{"compound": "Re2GaC", "space_group": "No. 160", "method": "r²SCAN+rVV10", "calculated band gap [eV]": 0.00}
{"compound": "KCO2H", "space_group": "No. 63", "method": "evGW0@r²SCAN", "calculated band gap [eV]": 8.78}
{"compound": "La2PdCuGe2", "space_group": "No. 187", "system": "under 1.5 GPa", "method": "DFT-PBEsol", "calculated band gap [eV]": 0.00}
{"compound": "ZnYGaSe2STe", "space_group": "No. 1", "system": "at the lattice parameters of ZnInGaSe2STe", "method": "HISS", "calculated band gap [eV]": 2.98}
{"compound": "CrB-type HfPt", "method": "DFT-HSE06", "calculated band gap [eV]": 0.00}
{"compound": "AgAlSSe", "space_group": "I212121", "method": "DFT-HSE06", "calculated band gap [eV]": 2.70}
{"compound": "Co2SbAsSe2", "space_group": "No. 4", "method": "DFT-r2SCAN", "calculated band gap [eV]": 0.67}
{"compound": "Mg3Rh2Ni", "space_group": "No. 65", "method": "AM05", "calculated band gap [eV]": 0.00}
{"compound": "Ca2ZnGa", "space_group": "Fm-3m", "method": "SCAN", "calculated band gap [eV]": 0.00}
{"compound": "CdAgRhH6", "space_group": "F-43m", "method": "DFT-PBEsol", "calculated band gap [eV]": 1.75}
{"compound": "RbLiCd3O4", "space_group": "No. 8", "method": "DD-r²SCANH", "calculated band gap [eV]": 2.88}
{"compound": "LiSbSe2", "space_group": "No. 166", "method": "DFT-HSE06", "calculated band gap [eV]": 1.09}
{"compound": "SnN", "space_group": "No. 189", "method": "optB88-vdW", "calculated band gap [eV]": 0.00}
{"compound": "AuInAt4", "space_group": "I-4", "system": "on the lattice of AgInAt4", "method": "MGGAC", "calculated band gap [eV]": 1.84}
{"compound": "VSiGe", "space_group": "P3212", "method": "DFT-HSE06", "calculated band gap [eV]": 0.00}
{"compound": "VRuPtAu", "space_group": "No. 47", "system": "(100) biaxial strain, ε = -1.5%", "method": "DFT-r2SCAN", "remark": "doubtful", "calculated band gap [eV]": 0.00}
{"compound": "TaS2", "space_group": "No. 166", "method": "HSE06+D3(BJ)", "calculated band gap [eV]": 0.00}
{"compound": "ordered Mg0.75Cd0.25O", "space_group": "No. 129", "method": "DFT-HSE06", "calculated band gap [eV]": 2.82}
{"compound": "AlB2P2Sb", "space_group": "No. 156", "system": "at the lattice parameters of GaB2P2Sb", "method": "DFT-HSE06", "calculated band gap [eV]": 1.05}
{"compound": "HfNbNiSi3", "space_group": "Amm2", "method": "vdW-DF3-opt2", "calculated band gap [eV]": 0.00}
{"compound": "KAu2PSe4", "space_group": "No. 23", "system": "under 3 GPa", "method": "evGW0@r²SCAN", "calculated band gap [eV]": 1.49}
{"compound": "Zn2AlBiO6", "space_group": "No. 146", "method": "r²SCAN0", "calculated band gap [eV]": 3.29}
{"compound": "CaMgS2", "space_group": "R-3m", "method": "DFT-HSE06", "calculated band gap [eV]": 3.82}
{"compound": "BaSnO2", "space_group": "No. 59", "method": "r²SCAN+D3(BJ)", "calculated band gap [eV]": 1.61}